DFT results

Q: What does r²SCAN+rVV10 give for Br9CsK2Sb2 in No. 164?
A: The average Bader charge of Cs is 0.87 e, the average Bader charge of K is 0.90 e, the average Bader charge of Sb is 1.41 e and the average Bader charge of Br is -0.61 e.

Q: What does r2SCAN give for CoLaNi4 in No. 65?
A: The average Bader charge of La is 1.44 e, the average Bader charge of Co is -0.07 e and the average Bader charge of Ni is -0.34 e.

Q: What does r2SCAN give for Ag5PdSr6 in No. 65?
A: The average Bader charge of Sr is 1.29 e, the average Bader charge of Pd is -1.59 e and the average Bader charge of Ag is -1.23 e.

Task: estimate the r2SCAN result for PTaV in No. 189.
Answer: average Bader charge of Ta 1.00 e, average Bader charge of V 0.77 e and average Bader charge of P -1.78 e

Task: estimate the r2SCAN result for Ag3Cr2TiSe6 in C2/m.
Answer: average Bader charge of Ag 0.28 e, average Bader charge of Cr 1.27 e, average Bader charge of Ti 1.64 e and average Bader charge of Se -0.83 e

Task: estimate the r2SCAN result for Al4CuRh3 in No. 47.
Answer: average Bader charge of Rh -2.26 e, average Bader charge of Cu -1.13 e and average Bader charge of Al 1.98 e

Q: What does r²SCAN+rVV10 give for C12H14IN6O2S in No. 2?
A: The average Bader charge of C is 0.27 e, the average Bader charge of H is 0.32 e, the average Bader charge of O is -1.39 e, the average Bader charge of N is -1.29 e, the average Bader charge of S is 3.51 e and the average Bader charge of I is -0.71 e.

Task: estimate the r²SCAN+rVV10 result for Cs6Au2ICl3 in C2/m.
Answer: average Bader charge of Cs 0.82 e, average Bader charge of Au -0.79 e, average Bader charge of I -0.79 e and average Bader charge of Cl -0.86 e

Q: What does r²SCAN+rVV10 give for Pb2Se3Tl2 in No. 12?
A: The average Bader charge of Tl is 0.45 e, the average Bader charge of Pb is 0.88 e and the average Bader charge of Se is -0.89 e.

Q: What does r2SCAN give for Sc6Se3Sn in No. 11?
A: The average Bader charge of Sc is 1.24 e, the average Bader charge of Sn is -2.25 e and the average Bader charge of Se is -1.73 e.

Q: What does r2SCAN give for AsBe5Rh6 in No. 65?
A: The average Bader charge of Rh is -1.34 e, the average Bader charge of Be is 1.57 e and the average Bader charge of As is 0.19 e.

Q: What does r2SCAN give for AlCu2GaY in No. 44?
A: The average Bader charge of Y is 1.72 e, the average Bader charge of Cu is -0.90 e, the average Bader charge of Ga is -1.19 e and the average Bader charge of Al is 1.28 e.

Q: What does r2SCAN give for BBe2F2FrO3 in No. 155?
A: The average Bader charge of Fr is 0.95 e, the average Bader charge of Be is 1.77 e, the average Bader charge of B is 2.42 e, the average Bader charge of O is -1.69 e and the average Bader charge of F is -0.92 e.

Task: estimate the r2SCAN result for Hf4N5Sc in No. 166.
Answer: average Bader charge of Sc 1.78 e, average Bader charge of Hf 2.06 e and average Bader charge of N -2.00 e

Q: What does r2SCAN give for LaMnN3 in P-1?
A: The average Bader charge of La is 1.92 e, the average Bader charge of Mn is 1.22 e and the average Bader charge of N is -1.05 e.

Task: estimate the r2SCAN result for O6Ra2SbTl in No. 225.
Answer: average Bader charge of Tl 1.67 e, average Bader charge of Ra 1.63 e, average Bader charge of Sb 3.00 e and average Bader charge of O -1.32 e

Q: What does r²SCAN+U give for CdCuGe2O6 in No. 15?
A: The average Bader charge of Cu is 1.26 e, the average Bader charge of Cd is 1.38 e, the average Bader charge of Ge is 2.49 e and the average Bader charge of O is -1.27 e.

Q: What does r2SCAN give for Au6GaSi in P-1?
A: The average Bader charge of Au is -0.31 e, the average Bader charge of Ga is 0.76 e and the average Bader charge of Si is 1.09 e.

Task: estimate the r²SCAN+U result for Ag2FeGaO4 in No. 164.
Answer: average Bader charge of Ag 0.53 e, average Bader charge of Fe 1.92 e, average Bader charge of Ga 1.99 e and average Bader charge of O -1.24 e

Q: What does r2SCAN give for Ta4GaSiC2 in P-6m2?
A: The average Bader charge of Ta is 1.41 e, the average Bader charge of Ga is -0.71 e, the average Bader charge of Si is -0.96 e and the average Bader charge of C is -1.99 e.

Task: estimate the r2SCAN result for Co2CuTi in No. 225.
Answer: average Bader charge of Ti 1.35 e, average Bader charge of Co -0.50 e and average Bader charge of Cu -0.34 e

Task: estimate the r2SCAN result for Ga2Pt4Y3 in No. 12.
Answer: average Bader charge of Y 1.78 e, average Bader charge of Pt -1.50 e and average Bader charge of Ga 0.32 e

Q: What does r²SCAN+rVV10 give for C12H8CoN8 in No. 2?
A: The average Bader charge of Co is 1.34 e, the average Bader charge of C is 0.17 e, the average Bader charge of N is -0.52 e and the average Bader charge of H is 0.10 e.

Q: What does r2SCAN give for AlCaCuMg in No. 12?
A: The average Bader charge of Ca is 1.31 e, the average Bader charge of Mg is 0.64 e, the average Bader charge of Cu is -1.81 e and the average Bader charge of Al is -0.15 e.

Task: estimate the r²SCAN+rVV10 result for Cs3LaSe6Y2 in No. 12.
Answer: average Bader charge of Cs 0.77 e, average Bader charge of La 1.86 e, average Bader charge of Y 1.98 e and average Bader charge of Se -1.36 e

Task: estimate the r2SCAN result for EuNiAl4Si2 in P4/mmm.
Answer: average Bader charge of Eu 1.27 e, average Bader charge of Ni -3.84 e, average Bader charge of Al 1.67 e and average Bader charge of Si -2.06 e

Q: What does r²SCAN+U give for La2O6VZn in No. 14?
A: The average Bader charge of La is 2.16 e, the average Bader charge of Zn is 1.37 e, the average Bader charge of V is 2.19 e and the average Bader charge of O is -1.31 e.

Q: What does r²SCAN+rVV10 give for Cl3LiSn in No. 161?
A: The average Bader charge of Li is 0.91 e, the average Bader charge of Sn is 1.33 e and the average Bader charge of Cl is -0.75 e.

Q: What does r²SCAN+rVV10 give for orthorhombic CuGeO3 in No. 51?
A: The average Bader charge of Cu is 1.25 e, the average Bader charge of Ge is 2.46 e and the average Bader charge of O is -1.24 e.

Q: What does r2SCAN give for Ni3Te4 in No. 12?
A: The average Bader charge of Ni is 0.11 e and the average Bader charge of Te is -0.08 e.

Task: estimate the r²SCAN+rVV10 result for Ba2PtAgN in P4/mmm.
Answer: average Bader charge of Ba 1.24 e, average Bader charge of Pt -0.33 e, average Bader charge of Ag -0.92 e and average Bader charge of N -1.24 e

Q: What does r2SCAN give for Cu6GeZn2 in No. 2?
A: The average Bader charge of Cu is -0.05 e, the average Bader charge of Zn is 0.22 e and the average Bader charge of Ge is -0.13 e.